Computed values

α-cristobalite SiO$_2$(101) surface with 4.9 single silanol groups per nm², gain peak (mostly the O-H stretch of weakly hydrogen-bonded OH bonded to Si; the lower in wavenumber of 2 such) in the infrared difference spectrum (after less before, reacting groups only, field normal to the surface, 20 cm-1 line width) of the step Hf-O-H* + AlMe3 → Hf-O-AlMe2* + CH4 (earlier: HfCl4 binds at O-H and loses Cl as HCl, then H2O replaces the grafted group's Cl with OH, releasing HCl (three times)), cell area 1.6 nm² | r²SCAN+rVV10 (remark: such values missed their lab check in r2SCAN+rVV10; the product may have lower forms) | ω$_{harm}$: 3701 cm^-1